DFT results

When As1 Ni2 P1 Sr1 (I4mm) is calculated with r²SCAN, the DOS(E$_F$) is 0.61 per eV per atom.
We ran r²SCAN on Ag5 Se4 Sr1 (Immm) and found that its DOS(E$_F$) is 0.49 per eV per atom.
We ran r²SCAN on Ga1 P2 Se3 Y6 (C2/m) and found that its DOS(E$_F$) is 0.27 per eV per atom.
We ran r²SCAN on Mg6 Sc1 Y1 (P4/mmm) and found that its DOS(E$_F$) is 0.49 per eV per atom.
We ran r2SCAN+U on Mn1 O6 Rh1 Ti1 (P$\bar{3}$1c) and found that its DOS(E$_F$) is 0.16 per eV per atom.
When Ag5 La4 Y1 (P4/mmm) is calculated with r²SCAN, the DOS(E$_F$) is 0.74 per eV per atom.
When Li4Si2H (Cmmm) is calculated with r²SCAN, the DOS(E$_F$) is 0.081 per eV per atom.
We ran r2SCAN+rVV10 on Ag2 Se1 Te1 (P1) and found that its DOS(E$_F$) is 0.53 per eV per atom.